First-principles data

Hf2Sn3S9Se (No. 8), free-standing 2D crystal, 1 layer
functional: rev-vdW-DF2
ΔEf: -0.87 eV atom⁻¹